Rb3AuSeS (#161) / GGA-PBEsol (remark: without LO-TO splitting) / highest optical phonon frequency at Γ 340 cm-1
RuSn (#221) / GGA-PBEsol (remark: without LO-TO splitting) / highest optical phonon frequency at Γ 166 cm-1
WGa2 (#63), in the unit cell of WAl2 / MACE-MPA-0 (machine-learned potential) (remark: without LO-TO splitting) / highest optical phonon frequency at Γ 246 cm-1
Ga2AlPAs2 (#156), (0001) in-plane biaxial strain of -0.75% / r²SCAN (remark: without LO-TO splitting) / highest optical phonon frequency at Γ 424 cm-1